First-principles data

## AlCaSiZn$_2$ (100) surface (space group I$\bar{4}$m2), 4.0 Å film
GGA-PBEsol results
work function: 4.33 eV

## AlAu$_6$Pd$_2$, slab model of the (100) surface, about 14 Å thick (on the ordered crystal's own axes), with Pt for the outermost Au
GGA-PBEsol results
work function: 5.24 eV

## GeIn$_4$S$_3$ (100) surface (space group Pmmn), 13.9 Å film
r²SCAN results
work function: 3.90 eV

## Pt$_2$Rh$_2$Ti$_3$ (001) surface (space group C2/m), 12.6 Å film
BLYP results
work function: 4.13 eV

## NbSiY (100) surface (space group P4/nmm), 7.9 Å film
LDA results
work function: 3.21 eV

## CaNi$_4$Sb$_2$ (100) surface (space group P4$_2$/mnm), 7.5 Å film
HSE06 results
work function: 4.31 eV

## AuSbSn$_2$ (10$\bar{1}$0) surface (space group R$\bar{3}$m), 3.6 Å film
HSE06 results
remark: doubtful
work function: 4.30 eV

## GeNi$_3$, slab model of the (100) surface, about 9 Å thick
GGA-PBEsol results
work function: 4.86 eV

## Ge$_2$Pd$_2$Y (100) surface (space group I4/mmm), 8.4 Å film
GGA-PBEsol results
work function: 4.34 eV

## Ge$_2$In$_4$Sr$_3$ (010) surface (space group C2/m), 6.9 Å film
WC results
work function: 3.04 eV

## Se$_6$Sn$_2$Ta (space group C2/m), ultrathin sheet, 1 layer
rVV10 results
work function: 5.44 eV

## WMo2Cr (space group P4/mmm), (110) surface, 6.5 Å film
MS-PBEl results
work function: 4.63 eV

## BiInMg (001) surface (space group Pnma), 12.8 Å film
GGA-PBEsol results
work function: 3.93 eV

## CaSiSr (110) surface (space group F$\bar{4}$3m), 7.8 Å film
vdW-DF-C09 results
remark: doubtful
work function: 2.44 eV

## Sr$_2$Si (distrontium silicide) (space group Pnma), (110) facet, 8.6 Å film
LDA results
work function: 2.72 eV

## hexagonal Ta₄GaGeC₂ (112̄0) surface (space group P6̄m2), film 7.9 angstroms in thickness
r2SCAN+SOC results
work function: 4.11 eV

## L12 Ir$_3$V (311) surface, 3.4 Å film
HSE12s results
work function: 4.63 eV

## Ir$_3$Pt (11$\bar{2}$0) surface (space group R$\bar{3}$m), 5.5 Å film
r²SCAN results
work function: 5.16 eV

## InTi$_8$ (001) surface (space group I4/mmm), 7.8 Å film
r²SCAN results
work function: 3.89 eV

## FeZn2 (space group Cmcm), (001) surface, 4.2 Å film
r2SCAN+rVV10 results
work function: 4.58 eV

## Ta4SnC2P, (11-20) film, about 8 Å thick (on the ordered crystal's own axes), with Al for the outermost Sn
HSE03 results
work function: 4.09 eV

## CaIr2Zn4 (space group I4/mmm), (101) surface, 4.1 Å film
HSE06 results
work function: 4.45 eV

## Y7Pt2Se2 (space group Imm2), (010) surface, 7.5 Å film
HSE06 results
work function: 3.53 eV

## Ba$_5$Ca (10$\bar{1}$0) surface (space group P$\bar{6}$2m), 6.4 Å film
GGA-PBEsol results
remark: doubtful: the cells may differ in a second way, such as a distortion that only some of them made, so their differences needn't come from the stated change
work function: 2.40 eV

## Al$_4$Cu$_7$Ga (001) surface (space group P$\bar{1}$), 12.6 Å film
HSE06 results
work function: 4.65 eV

## InTeS2 (space group R-3m), (11-20) surface, 7.5 Å film
LDA results
work function: 4.62 eV

## CoFePt (11$\bar{2}$0) surface (space group P$\bar{6}$m2), 4.1 Å film
GGA-PBEsol results
work function: 4.93 eV

## CMoV (11$\bar{2}$0) surface (space group P3m1), 7.4 Å film
HSE06 results
work function: 3.78 eV

## BIr$_6$Sc$_2$ (111) surface (space group Fm$\bar{3}$m), 9.2 Å film
GGA-PBEsol results
work function: 5.20 eV

## CoSiZr (100) surface (space group Pnma), 16.0 Å film
HSE06 results
work function: 4.78 eV

## Ag$_2$CuMg, slab model of the (100) surface, about 10 Å thick ({110} on the underlying tetragonal axes)
r²SCAN results
work function: 4.01 eV

## Al$_6$Fe$_5$ (001) surface (space group Immm), 5.9 Å film
GGA-PBEsol results
work function: 4.62 eV